{"compound": "tetrataenite (NiFe)", "system": "-3% biaxial strain in the (001) plane", "method": "PET-OMat-S (machine-learned potential)", "E_strained − E_unstrained [meV per atom]": 15.44, "average of the two in-plane principal stresses (tension taken as positive) [GPa]": -4.606}
{"compound": "zinc-blende HgSe", "space_group": "F-43m", "system": "+2.4% biaxial strain in the (111) plane", "method": "GGA-PBEsol", "E_strained − E_unstrained [meV per atom]": 8.087, "average of the two in-plane principal stresses (tension taken as positive) [GPa]": 1.973}
{"compound": "Cu2 In1 La1 O4", "space_group": "C2/m, monoclinic", "system": "+2% biaxial strain in the (001) plane", "method": "SevenNet-0 (machine-learned potential)", "E_strained − E_unstrained [meV per atom]": 4.955, "average of the two in-plane principal stresses (tension taken as positive) [GPa]": 2.464}
{"compound": "Tl2TeCl6", "space_group": "Fm-3m", "system": "+0.75% biaxial strain in the (001) plane", "method": "DFT-LDA", "E_strained − E_unstrained [meV per atom]": 0.107, "average of the two in-plane principal stresses (tension taken as positive) [GPa]": 0.258}